With r2SCAN, we obtain for Sn on Si's site at the 90° Shockley partial in Si (Fd-3m) (Burgers vector 1/6⟨112⟩, line along ⟨110⟩, glide plane (111), core structure: glide set, with the double-period reconstruction, one defect per 15.4 Å of line) a nearest-neighbour distance of Sn in the bulk, charge state 0 of 2.53 Å, a Lowdin charge of Sn, bulk defect in charge state 0 of 0.17 e and a relaxation volume in the bulk, charge state 0 of 11.8 Å3.